{"formula": "cubic Co3 Mo1", "sg": "#221", "xc": "DFT-r2SCAN", "remark": "without LO-TO splitting", "top optical phonon [cm⁻¹]": 260}
{"formula": "trigonal Al3 N2 P1", "sg": "#156", "case": "shear strain of +1.5% between the [0001] and [112̄0] directions", "xc": "SevenNet-0 (machine-learned potential)", "remark": "without LO-TO splitting", "top optical phonon [cm⁻¹]": 719}